Simulation summary

Within DFT (r2SCAN), a near-interface V_Si at SiO2/4H-SiC(11-20) (in 4H-SiC, d = 3.8 Å from interface 1, site CN = 4 (C)) (remark: one site in one model; the same calculation in HSE06 missed its lab check) is found to have a thermodynamic transition level ε(-1/-2) relative to the 4H-SiC valence band maximum of 2.02 eV and a thermodynamic transition level ε(-2/-3) relative to the 4H-SiC valence band maximum of 2.52 eV.